Simulation summary

Ba₃In₄O₉ [R3̄] by LDA (remark: doubtful: it includes the strain energy of another functional's geometry) → heat of formation -2.31 eV atom⁻¹
BaCdGa [P63/mmc] by PBEsol → heat of formation -0.34 eV atom⁻¹
Ta2VSiC4 [P3m1] by LDA (remark: doubtful: it includes the strain energy of another functional's geometry) → heat of formation 0.11 eV atom⁻¹
TaZrN2 [P-62m] by rMS-RPBEl → heat of formation -1.06 eV atom⁻¹